[HSE03] MgAgAlTe3 (Cm): bulk modulus K = 41 GPa
[MACE-MPA-0 (machine-learned potential)] tetragonal CaTiPt2Al (I-4m2): bulk modulus K = 98 GPa
[DFT (PBEsol)] tetragonal YRh2PtB (P4/mmm): bulk modulus K = 203 GPa
[PET-OMat-S (machine-learned potential)] rhombohedral Zn3Sc2O6 (R3m): bulk modulus K = 141 GPa
[PET-MAD-S 1.6 (machine-learned potential)] rhombohedral Cd7Se3Te4 (R3m): bulk modulus K = 41 GPa
[MACE-MPA-0 (machine-learned potential)] cubic TaNi2In (Fm-3m): bulk modulus K = 174 GPa
[DFT (PBEsol)] Pd5Sn7 (I4mm): bulk modulus K = 104 GPa
[PET-OMat-S (machine-learned potential)] rhombohedral Cd7S4Te3 (R3m): bulk modulus K = 42 GPa
[DFT (PBEsol)] Lu2ScInN4 (P4/mmm): bulk modulus K = 187 GPa
[PET-MAD-S 1.6 (machine-learned potential)] orthorhombic CsRbCaBrI3 (Imm2): bulk modulus K = 13 GPa
[DFT (PBEsol)] Ba2AuAlO4 (P4/mmm): bulk modulus K = 108 GPa
[MACE-MPA-0+D3(BJ) (machine-learned potential)] monoclinic K2ScInO4 (P2/m): bulk modulus K = 98 GPa